Computed values

Q: What does r²SCAN give for the neutral N vacancy (V(N)) in TaZr7N8 (space group Fm-3m)?
A: The change in total cell magnetization due to one vacancy is 0.00 μB.

Q: What does HSE06+D3 give for SnZnCu2TeSe3 (space group Cm)?
A: The calculated direct band gap is 0.69 eV, the calculated E_g^SOC is 0.60 eV, the calculated density is 5.95 g/cc and the energy above the lowest-energy combination of other phases is 19 meV atom⁻¹.